Simulation summary

[HSE06] interstitial O near the interface of SiO2 on the polar faces of 4H-SiC, 0.6 Å into the amorphous SiO2 from interface 2, the C face, (000-1), of 4H-SiC against SiO2, bonded to 2 Si at charge 0, bonded to 2 Si at charge -2 (remark: one site in one model; its rebonding leaves an atom further out short of a bond; the defect moves or rebonds away from this site): net spin magnetic moment in charge state -2 = 0.00 μB, minimum bond length at the O atom (O–Si bond), charge state -2 = 1.597 Å, IAO charge on the oxygen atom (q = -2) = -0.92 e